{"formula": "vacuum-separated ZrO2 (010) slab containing 8 cation planes and constructed from the non-centrosymmetric orthorhombic structure (space group Pca2_1)", "case": "c as the polar axis, lateral cell dimensions optimized, areas of the unrelaxed slab, no adsorbates", "xc": "r2SCAN+rVV10", "remark": "not checked against measurements; the k-mesh can miss a band edge", "ionization energy averaged over both surfaces [eV]": 7.43, "electron affinity E_vac − EC (avg. of both sides) [eV]": 3.32, "calculated Eg (counting any surface states) [eV]": 4.11}
{"formula": "vacuum-separated Hf0.5Zr0.5O2 (001) slab containing 6 cation planes and constructed from the non-centrosymmetric orthorhombic structure (space group Pca2_1)", "case": "polar axis c, Hf and Zr in alternate planes, with 2 × (OH⁻ added on the positive face and H⁺ added on the negative face) per 26 Å² cell, faces named by its polarization as cut", "xc": "r2SCAN+rVV10", "remark": "not checked against measurements; the film left that phase as it relaxed, and what it became depends on the search; sensitive to the arrangement of H; the k-mesh can miss a band edge", "ionisation potential at the positive polar surface [eV]": 7.20, "ionization potential (IP) of the negative polar face [eV]": 7.20, "P+ surface electron affinity [eV]": 2.76, "EA of the negatively polarized surface [eV]": 2.76, "calculated Eg (counting any surface states) [eV]": 4.44}
{"formula": "freestanding (001)-oriented antipolar Pbca HfO2 thin film with a thickness of 6 cation layers", "case": "indices based on a 10.0 × 5.2 × 5.0 Å unit cell, F substituted for 2 O per 52 Å² on each face, 2 F per O removed", "xc": "r2SCAN+rVV10", "remark": "not checked against measurements; the k-mesh can miss a band edge", "ionization energy averaged over both surfaces [eV]": 9.02, "electron affinity E_vac − EC (avg. of both sides) [eV]": 4.17, "calculated Eg (counting any surface states) [eV]": 4.85}